DFT results

At the r2SCAN+rVV10 level, Ta5Te2 [I4/mmm] shows a C11 of 200 GPa, a C12 of 65.9 GPa, a C13 of 42.9 GPa, a C33 of 72.5 GPa, a C44 of 13.8 GPa and a C66 of 88.6 GPa.
At the r2SCAN+U+rVV10 level, MnSeO₄·5H₂O [P-1] shows a C45 of -1.3 GPa, a C46 of -1.8 GPa and a C56 of -0.3 GPa.
At the r2SCAN+rVV10 level, KNiPuSe₃ [P2₁/m] shows an absolute local spin moment on Ni including SOC of 1.12 μB, an absolute local spin moment on Pu including SOC of 4.29 μB and an absolute local spin moment on Se including SOC of 0.13 μB.
At the r2SCAN + spin-orbit coupling level, FrRb₂Sb [Fm-3m] shows a r2SCAN+SOC band gap of 1.03 eV.
According to r2SCAN+U, Eu₂BiFeO₇ [Imma] has a density of states at the Fermi energy of 0.34 per eV per atom.
At the r2SCAN level, PdAuZn [Cm] shows an interband ε2 at 0.5 eV of 41, an interband ε2 at 0.75 eV of 25, an interband ε2 at 1 eV of 26, an interband ε2 at 1.25 eV of 23, an interband ε2 at 1.5 eV of 18 and an interband ε2 at 2 eV of 14.
According to r2SCAN+rVV10, C₁₁H₁₂ClN₃S₂ [P-1] has a hole effective mass at 9° from [1−1−1] of 1.0 m0, a hole effective mass at 24° from [11−1] of 7.6 m0 and a hole effective mass at 10° from [1−11] of 27 m0.
According to r2SCAN, K₂Ga₂As₂O [C2/m] has a mean Bader atomic volume of potassium of 20.7 Å^3, a mean Bader atomic volume of gallium of 14.7 Å^3, a mean Bader atomic volume of arsenic of 35.5 Å^3 and a mean Bader atomic volume of oxygen of 16.9 Å^3.